With TASK, we obtain for RuFeIr$_{4}$(110) surface (space group Pmmm, no. 47) (8.7 Å thick film) a calculated band gap E$_{g}$ of 0.00 eV. With SCAN+rVV10, we obtain for a (0001) film of Ca$_{3}$Mg$_{4}$Y$_{2}$ (≈10-Å-thick layer with the outermost Ca substituted by Sr, indices in the ordered crystal's lattice basis) a calculated band gap E$_{g}$ of 0.00 eV. Calculations on a sheet of Ti$_{2}$TeSe$_{6}$ (space group C2/m, no. 12) (3L) with r2SCAN+D3(BJ) yield a calculated band gap E$_{g}$ of 0.17 eV. Calculations on Pb$_{4}$SSe$_{2}$Te(11-20) surface (space group R3m, no. 160) (8.7 Å thick film) with HSE03 yield a calculated band gap E$_{g}$ of 1.59 eV. With vdW-DF2, we obtain for YGe$_{2}$ (space group Fddd, no. 70) a calculated band gap E$_{g}$ of 0.00 eV. As measured, YGe2 (phase not stated) has a band gap of 0 eV (a metal, no gap). With N12-SX, we obtain for the (010) surface of Ga2AlP2Sb (space group Cm) (6.0 Å film) a calculated band gap E$_{g}$ of 0.83 eV. With PBEsol+DMFT, we obtain for Z-phase TaCrN (space group P4/nmm, no. 129) a calculated band gap E$_{g}$ of 0.00 eV. With HSE, we obtain for a (010) film of Sc$_{3}$RhGaAl$_{2}$Sn$_{2}$ (t$_{film}$ ≈ 12 Å, surface ∥ parent {10-10}_hex, Zr replacing the outermost Sc) a calculated band gap E$_{g}$ of 0.00 eV. Calculations on CsCu$_{2}$Cl$_{2}$I (space group P2$_{1}$/m, no. 11) with GGA-PBEsol yield a calculated band gap E$_{g}$ of 2.09 eV. Calculations on MgHg$_{3}$STe$_{3}$ (space group Amm2, no. 38) with GGA-PBEsol yield a calculated band gap E$_{g}$ of 0.00 eV. With HSEsol, we obtain for Fe$_{2}$Co(11-20) surface (space group P-6m2, no. 187) (4.9 Å thick film) a calculated band gap E$_{g}$ of 0.00 eV. With HSE, we obtain for LuBiO$_{3}$ (space group Pnma, no. 62) a calculated band gap E$_{g}$ of 4.00 eV. With rev-vdW-DF2, we obtain for the (100) surface of SrAuP (space group I41md) (8.5 Å film) a calculated band gap E$_{g}$ of 0.00 eV. Calculations on the (110) surface of AuGeP2 (space group I-42d) (3.9 Å film) with optB88-vdW yield a calculated band gap E$_{g}$ of 0.00 eV. With HSE06+D3, we obtain for a sheet of VPt3S4Se4 (space group Pm) (1 layer) a calculated band gap E$_{g}$ of 1.08 eV. With r²SCAN, we obtain for CsRbO (space group R3m) (remark: doubtful: it relaxed to a cell whose proportions differ from the given one's by over 8%) a calculated band gap E$_{g}$ of 1.24 eV. With HSE03, we obtain for InGa$_{2}$BAs$_{4}$(11-20) surface (space group R3m, no. 160) (3.9 Å thick film) a calculated band gap E$_{g}$ of 2.11 eV. Calculations on the (100) surface of CaPbO3 (space group Pnma) (8.9 Å film) with HISS yield a calculated band gap E$_{g}$ of 2.24 eV. Calculations on Sn$_{3}$BiTe$_{4}$ (space group R-3m, no. 166) with r²SCAN yield a calculated band gap E$_{g}$ of 0.00 eV. With vdW-DF, we obtain for Ba6ScPbO2 (space group Fm-3m) a calculated band gap E$_{g}$ of 0.00 eV. With HSE, we obtain for MgScRhPd(110) surface (space group F-43m, no. 216) (6.7 Å thick film) a calculated band gap E$_{g}$ of 0.00 eV. With rSCAN, we obtain for TaVFe2P2 (space group Pmn21) a calculated band gap E$_{g}$ of 0.00 eV. With HSE, we obtain for RaSrCdSb$_{2}$(110) surface (space group Cmc2$_{1}$, no. 36) (9.4 Å thick film) a calculated band gap E$_{g}$ of 1.27 eV. With LDA, we obtain for Rh$_{5}$Si$_{3}$(010) surface (space group Pbam, no. 55) (5.1 Å thick film) a calculated band gap E$_{g}$ of 0.00 eV.